Si(110):H, reaction SiHCl(g) + H* → SiH2Cl* (insertion in a surface bond) at a surface Si atom, lateral cell area of 1.25 nm² | r2SCAN+rVV10 (remark: not checked against measurements) | adsorption energy before reaction (negative if bound): -0.77 eV | reaction energy (from the separated reactants to the product): -2.46 eV
Si(001)-(2×1)-Cl surface, reaction Ge2H6(g) + Cl* → GeH3* + GeH3Cl(g) (exchange with a surface group; the two bonds swap partners) at a surface Ge atom next to Ge, lateral cell area of 2.36 nm² | r2SCAN+rVV10 (remark: not checked against measurements) | adsorption energy before reaction (negative if bound): -0.23 eV | reaction energy (from the separated reactants to the separated products): -0.31 eV | reaction energy (from the separated reactants to the adsorbed products, before desorption): -0.22 eV
amorphous SiO2 with 4.1 OH per nm², etch step (*O)2Si(OH)2 + H2O(g) → (*O)Si(OH)3 + *OH (H2O breaking the Si-O back bond, with a neighbouring group of the surface as the proton's relay; once the site has reacted with 1 H2O), at the Si that starts bonded to O at 1.62, O at 1.63, O at 1.63 and O at 1.64 Å, whose 1.64 Å bond breaks, 1.45 nm² cell | HSE06-D3(BJ)//r2SCAN+rVV10 with a CCSD(T) cluster correction (remark: not checked against measurements; one patch of a glass that a learned potential made; one site of one small amorphous model; the surface is metastable, as it has a lower form) | adsorption energy before reaction (negative if bound): -0.71 eV | reaction energy (from the separated reactants to the product): -0.17 eV